DFT results

Within r2SCAN+rVV10 with HSE06 band edges, Br at the Se position (BrSe) in 3R-MoSe2 (space group R3m) (site 3a at 0 0 0.42) is found to have a transition level ε(1+/0) measured from the VBM of 1.19 eV and a transition level ε(1+/0) measured down from the CBM of 0.22 eV.

Ca on Li's site in Li2CN2 (space group I4/mmm) was studied in HSE, where its transition level ε(1+/0) measured from the VBM equals 4.18 eV, its transition level ε(1+/0) measured down from the CBM equals 0.72 eV, its transition level ε(0/1−) measured from the VBM equals 4.39 eV and its transition level ε(0/1−) measured down from the CBM equals 0.51 eV.

Br on the O site (BrO) in orthorhombic BiSrO2Br (space group Cmcm) was studied in r2SCAN with HSE06 band edges (remark: further charges may be stable), where its transition level ε(1+/0) measured from the VBM equals 2.98 eV, its transition level ε(1+/0) measured down from the CBM equals 1.28 eV, its transition level ε(0/1−) measured from the VBM equals 3.15 eV and its transition level ε(0/1−) measured down from the CBM equals 1.10 eV.

A Si vacancy (VSi) in grossular (Al2Ca3Si3O12) was studied in HSE, where its transition level ε(3−/4−) measured from the VBM equals 4.18 eV and its transition level ε(3−/4−) measured down from the CBM equals 2.89 eV.